First-principles data

SrCaPdO3 in C2/m; HSE06; calculated band-gap energy 2.16 eV
Ba3Mg8Ag3 in Immm; r²SCAN; atomic volume 29.3 Å³ per atom
octalithium silicate (Li8SiO6) in P63cm; r2SCAN shifted to the HSE06 gap; refractive index perpendicular to the c axis at 589 nm 1.60; refractive index n_c at 589 nm 1.61
LaPtI in P-3m1; r2SCAN+rVV10; atomic volume 32.4 Å³ per atom
MgPt2AuO6 in Cmmm; r²SCAN; K_0 195 GPa
Zr3NbZn2 in P4/mmm; r²SCAN; modulus of the zinc nuclear quadrupole coupling e²Qq/h 2.47 MHz; highest pure quadrupole resonance frequency of zinc 0.742 MHz
Ca5YTe6 in C2/m; r2SCAN+rVV10; reflectance at 450 nm 24 %; reflectance at 550 nm 19 %; reflectance at 633 nm 16 %; reflectance at 650 nm 16 %
Zn2Ga5Al4 in P-1; r²SCAN; average volume of zinc atoms by Bader partitioning 15.9 Å^3; average volume of gallium atoms by Bader partitioning 18.4 Å^3; average volume of aluminum atoms by Bader partitioning 14.0 Å^3
Mo2Al in P-3m1; r²SCAN; formation energy per atom -0.19 eV/atom
HgRuBr6 in C2/m; r2SCAN+rVV10; size of the spin moment per ruthenium atom with spin-orbit interaction included 1.26 Bohr magnetons
Eu2Ru2O7 in Fd-3m; r²SCAN; electron occupation of the 2p subshell per oxygen atom 4.8; centroid of the occupied O 2p PDOS (E_F = 0) -4.16 eV
Nb6NiSn2 in P-62m; r²SCAN; ħω_p (intraband, unscreened) 2.45 eV; smallest eigenvalue of the unscreened plasma frequency tensor 1.83 eV; lowest bulk plasmon energy 18.67 eV; solar-weighted absorptance of an optically thick sample 42 %; luminous transmittance T_lum for a 10 nm thin film 20 %; width of the energy range where the principal components of Re ε differ in sign 0.00 eV
MnGeAsO in P4/nmm; r2SCAN+rVV10; V_zz(Mn) 1.16 ×10²¹ V/m²; Mn quadrupolar asymmetry parameter η_Q 0.00; modulus of the manganese nuclear quadrupole coupling e²Qq/h 9.25 MHz; highest pure quadrupole resonance frequency of manganese 2.78 MHz; V_zz(Ge) -9.36 ×10²¹ V/m²; Ge quadrupolar asymmetry parameter η_Q 0.00
Ba2AgIn in P4/mmm; r²SCAN; wavelength of the reflectance dip 650 nm; minimum reflectance of the dip 45 %
Na3Mg2NpO6 in C2/m; r2SCAN+U; size of the spin moment per neptunium atom with spin-orbit interaction included 1.71 Bohr magnetons; net spin magnetisation including spin-orbit coupling 1.88 μB per formula unit
MoOCl3 in P21/c; r2SCAN+U+rVV10; net magnetization 0.00 μB per atom
Ca2AuZn3 in Fmmm; r²SCAN; formation energy per atom -0.46 eV/atom
SrMnIrO6 in P312; r2SCAN+U; effective mass of conduction electrons within the a–b plane 4.7 m_e
Co2NiAl9 in Immm; r²SCAN; electronic DOS at the Fermi energy 0.29 per eV per atom
MoPt2 in I4/mmm; r²SCAN; minimum Mo–Pt interatomic distance 2.74 Å
Na2NdBiS4 in P2/m; r²SCAN; electron effective mass m_e* along the b direction 0.20 m_e; electron effective mass at 14° from the a axis 0.74 m_e; electron effective mass m_e* at 14° from the (001) normal 0.98 m_e
Nb2V4Au3C3 in C2/c; r²SCAN; minimum V–C interatomic distance 2.02 Å; minimum Nb–C interatomic distance 2.16 Å; minimum V–Au interatomic distance 2.81 Å
ordered Zr0.5Ti0.5S2 in P2/m; r2SCAN+rVV10; in-plane electron effective mass 0.58 m_e; m_e* (DOS) 0.97 m_e; effective density of states in the conduction band at room temperature 2.4e+19 per cm³; energy difference between the first and second conduction bands 0.15 eV; hole effective mass m_p* 0.67 m_e; effective mass of holes within the layers 2.5 m_e
ZrIrSi in P-62m; r²SCAN; K_0 222 GPa
Sc2CuAl3 in R-3m; r²SCAN; minimum Cu–Al interatomic distance 2.59 Å; minimum Sc–Al interatomic distance 3.02 Å
La3Ir2Ga2 in Pbcm; r²SCAN; La 5d partial density of states at the Fermi level per eV per La atom 0.52; La 4f partial density of states at the Fermi level per eV per La atom 0.075; Ir 5d partial density of states at the Fermi level per eV per Ir atom 0.25; Ga 4s partial density of states at the Fermi level per eV per Ga atom 0.024; Ga 4p partial density of states at the Fermi level per eV per Ga atom 0.45
Hf3WAl8 in R3m; r²SCAN; average imaginary part of the interband relative permittivity (800–2500 nm) 39
IrPt5Zn6 in P2/m; r²SCAN; imaginary part of the interband dielectric function at 3 eV 11; imaginary part of the interband dielectric function at 5 eV 6.3
TiV2Pt9 in P4/mmm; r²SCAN (remark: metallic, and in good metals electrons carry most of the heat); bulk/shear modulus ratio 2.18; longitudinal acoustic velocity 4.79 km/s; transverse acoustic velocity 2.56 km/s; Debye velocity 2.86 km/s; Θ_D 345 K; glass limit of κ_lat 0.91 W/m-K
LiBaVCl6 in P312; r2SCAN+U+rVV10; hole effective mass m_h* in the (001) plane 5.1 m_e; c-axis hole mass m_h,c 4.4 m_e
YMgPd5As2 in P4/mmm; r²SCAN; absorption cross section per unit volume of a small sphere in water from 400 to 700 nm 20 μm²/μm³; absorption cross section per unit volume of a small sphere in water from 700 to 1350 nm 4.0 μm²/μm³
Sc2CoCu in P4/mmm; r²SCAN (remark: metallic, and in good metals electrons carry most of the heat); bulk/shear modulus ratio 1.84; longitudinal acoustic velocity 5.49 km/s; transverse acoustic velocity 3.08 km/s; Debye velocity 3.43 km/s; Θ_D 402 K; glass limit of κ_lat 1.0 W/m-K